DFT results

| crystal | symmetry | case | method | distance between the B-As neighbours that the load stretches most (at 22% compressive strain) [Å] | distance between the B-As neighbours that the load stretches most (at 23.1% compressive strain) [Å] | distance between the B-As neighbours that the load stretches most (at 23.6% compressive strain) [Å] | distance between the B-As neighbours that the load stretches most (at 24% compressive strain) [Å] | distance between the B-As neighbours that the load stretches most (at 24.5% compressive strain) [Å] | distance between the B-As neighbours that the load stretches most (at 25% compressive strain) [Å] |
|---|---|---|---|---|---|---|---|---|---|
| BAs | F-43m, no. 216 | under [111] uniaxial compressive stress | DFT (r2SCAN) | 2.068 | 2.080 | 2.085 | 2.091 | 2.098 | 2.106 |